Simulation summary

We ran PBE on Y4GaAlSb6 [Pm] and found that its formation energy is -0.6 eV atom⁻¹.
We ran GW (G0W0 from PBE) on Sc2InN3 [P-3m1] and found that its calculated lowest direct band-gap energy E_dir is 3.288 eV.